Computed values

Task: estimate the r²SCAN+rVV10 result for the reaction B(CH3)3(g) → B(CH3)2* + CH3* (dissociative adsorption; B(CH3)2 goes to the C atom and CH3 to the Si atom) at an atom of a step's edge and a top atom bonded to it (bare Si and bare C) on otherwise H-covered 4H-SiC(000-1) with bilayer steps (2.62 nm² cell).
Answer: B–C distance for the bond formed in the reaction, in the product 1.57 Å and C–Si distance for the bond formed in the reaction, in the product 1.89 Å

Task: estimate the ωB97M-V//PBE0-D3(BJ) result for the gas-phase reaction PdCp(allyl) + H2O → Pd(allyl)(OH) + CpH (remark: not checked against measurements).
Answer: heat of reaction at 298 K (ΔH, negative if exothermic) 135.1 kJ mol⁻¹, ΔG (298 K, 1 bar) 126 kJ mol⁻¹, ΔG (500 K, 1 bar) 119 kJ mol⁻¹ and ΔG (700 K, 1 bar) 112 kJ mol⁻¹

Q: What does DD-PBE0 + transition-state theory with r²SCAN prefactors give for interstitial H in loosely packed, low-density amorphous InGaZnO₄ (4.75 g/cm³) (N = 168 atoms, sample 2) (remark: a learned potential made the glass; the activation energy is too high, to judge by measurements)?
A: The log10 of the defect diffusion coefficient in cm²/s at 100 °C, with the Fermi level at the CBM and trapping at charge -1 is -34.8, the log10 of the defect diffusion coefficient in cm²/s at 200 °C, with the Fermi level at the CBM and trapping at charge -1 is -27.7, the log10 of the defect diffusion coefficient in cm²/s at 300 °C, with the Fermi level at the CBM and trapping at charge -1 is -23.1 and the log10 of the defect diffusion coefficient in cm²/s at 400 °C, with the Fermi level at the CBM and trapping at charge -1 is -19.9.

Task: estimate the PBEsol result for a TiO₂/HfO₂ superlattice (rutile phase, (100) stacking) (3 and 3 cation planes in turn, stress-free, space group P2, the ideal rutile cell's axes, single domain at 0 K and fixed strain) (remark: the same calculation in r2SCAN+rVV10 missed its lab check; the cell is polar, so this may be a frozen ferroelectric's response; undoped rutile TiO2 comes out much too soft).
Answer: average static permittivity ⟨εs⟩ 38.2, out-of-plane static dielectric constant 38.0, static dielectric constant along a 38.0, static permittivity in the b direction 44.2 and static permittivity εc 32.6

Task: estimate the r2SCAN result for an In atom (neighbours O at 2.08, 2.11, 2.12, 2.16 and 2.17 Å; nearest metal Ga at 3.16 Å; 4.88 Å from the defect) at an O vacancy holding one H (charge 0; as H on metal; the missing O was bonded to 1 In and 2 Zn; nearest metals Zn at 1.8 Å, Zn at 1.8 Å, In at 2.6 Å, Ga at 3.3 Å and Ga at 3.7 Å) in amorphous multicomponent oxide with In, Ga and Zn cations in a mole ratio of 1:2:1 (remark: not checked against measurements; a learned potential made the glass; this method's Ga and In couplings were 30 to 70% too small in two measured radicals; the isotropic part lacks core polarization; this form is never the stable one in HSE06).
Answer: A_iso(¹¹⁵In) 70.0 MHz, smallest-magnitude principal value of the ¹¹⁵In hyperfine tensor 67.0 MHz, intermediate-magnitude principal value of the ¹¹⁵In hyperfine tensor 67.8 MHz and principal value of A(¹¹⁵In) with the largest magnitude 75.3 MHz

Task: estimate the ωB97M-V/C-PCM//B3LYP-D4 result for the aqueous oxidation of the Si-Si bond of SiH2(OH)-SiH2BH3⁻ (a cluster model of boron-doped silicon) by peracetic acid (3 extra explicit H2O, [etchant] = 1 M, multistep oxidation pathway) (remark: this method missed its lab check).
Answer: free energy of activation ΔG_act (25 °C, max. rise from reactants or any prior minimum) 99.2 kJ mol⁻¹ and log10 of the Eyring rate constant per bond (s⁻¹) at 25 °C and 1 M etchant -4.6

Q: What does r²SCAN+rVV10 give for Ir_6/ML-WS₂ (ML = monolayer) (most favorable stacked or standing-up configuration)?
A: The shortest Ir-Ir bond length in the cluster is 2.34 Å, the minimum distance to surface S atoms is 2.19 Å, the qB(cluster) is 0.27 e, the sum of the Hirshfeld spin moments of the cluster atoms is 3.8 Bohr magnetons and the E_adh (vs. isolated cluster at its as-adsorbed geometry, positive if bound) is 5.04 eV.

Q: What does ωB97M-V/C-PCM//B3LYP-D4 give for the aqueous cleavage of the Sn-O bond of Sn(CH3)(OH)2-OSn(OH)2CH3 (a cluster model of a tin-oxo resist) by water (hydrolytic cleavage in neat water with 3 additional explicit waters) (remark: this method missed its lab check; the change with temperature is unreliable; the metal has fewer neighbors than in many solids, so may react far more easily than its film; the metal may hold too few waters; ωB97M-V's barriers on metals are below measured ones; forms with a further bridge, which can be much lower, were left out)?
A: The log10 k (Eyring, per bond, k in s⁻¹, 80 °C, pure water) is 8.5 and the log10 k (Eyring, per bond, k in s⁻¹, 160 °C, pure water) is 7.6.

Task: estimate the LAK with a full core hole on r²SCAN geometries result for an O atom (of a hydroxyl; neighbours In at 2.23 Å (which has 6 O), In at 2.32 Å (6 O), In at 2.33 Å (6 O); H at 0.970 Å; 0.97 Å from the defect) at interstitial H (charge +1; as a hydroxyl; nearest metals In at 2.5 Å, In at 2.6 Å, In at 2.7 Å, In at 2.8 Å and In at 3.0 Å) in am-In₂O₃ (spectrum broadened by 1 eV, photon energies calibrated using the experimental ZnO peak) (remark: not checked against measurements; a learned potential made the glass).
Answer: O K-edge σ_abs at peak 1 of 3 1.43 Mb, σ_abs at O K-edge peak 2 of 3 0.93 Mb and O K-edge XANES peak cross-section (peak 3 of 3) 0.35 Mb

Q: What does PBE0-D3(BJ)//ωB97X-D3(BJ) give for the gas-phase ion-pair formation e⁻ + GeH3Et → GeH2Et⁺ + H⁻ + e⁻ (remark: not checked against measurements)?
A: The thermochemical onset at 0 K is 10.06 eV.

Q: What does PBEsol give for an interlayer of fluorine (6.7 atoms/nm²) sandwiched between two (0001) surfaces of C40-type TaSi₂ (sequence from the lowest layer up, close-packed atomic rows parallel to each other) (remark: the same calculation in r2SCAN missed its lab check; an idealized interface; the parted faces rebuild)?
A: The smallest work of separation among the possible fracture planes is 1.68 J/m^2.

Task: estimate the HSE06 result for interstitial Mg in cubic Y2O3 (Ia-3) (remark: a further charge may be stable; a lower state may be missing; this method missed its lab check).
Answer: maximum stable charge state 2 e and lowest stable charge state q 0.00 e